Computed values

DFT-PBEsol gives rhombohedral F18Ge2SnSr3 (space group R32, #155) an electron effective mass of 0.71 m_e.